Simulation summary

C₂₀H₁₆Br₂ [P1̄], +1.5% biaxial strain in the (001) plane; HISS; electron effective mass: 1.74 electron masses
Li14P2N6O3 [P-3], -1.2% biaxial strain in the (0001) plane; r2SCAN; electron effective mass: 0.69 electron masses